An O atom (bonded to 1 In, 1 Ga and 1 Zn; 3.37 Å from the defect) at an O vacancy holding one H (charge -1; as H on metal; the missing O was bonded to 1 In, 2 Ga and 1 Zn; nearest metals Ga at 1.6 Å, In at 1.8 Å, Ga at 2.1 Å, Zn at 2.6 Å and Zn at 3.6 Å) in amorphous In-Ga-Zn-O (In:Ga:Zn = 1:2:1) was studied in LAK on r2SCAN geometries (remark: such values missed their lab check; a learned potential made the glass; metals trap two of the electrons, and in HSE06 such forms are almost never as stable as charge +1), where its ¹⁷O quadrupole coupling constant (C_Q) equals 4.36 MHz.

Within HSE06 on r2SCAN geometries, an O atom (bonded to 2 Ga and 1 Zn; 3.93 Å from the defect) at interstitial H (charge -1; as H on metal; nearest metals Ga at 1.7 Å, Ga at 2.0 Å, Ga at 2.2 Å, Ga at 2.7 Å and Ga at 2.9 Å) in amorphous ternary oxide containing gallium and zinc in a mole ratio of 5 to 1 (remark: such values missed their lab check; a learned potential made the glass; usually not the lowest form at this charge) is found to have a ¹⁷O quadrupole coupling constant (C_Q) of 4.92 MHz.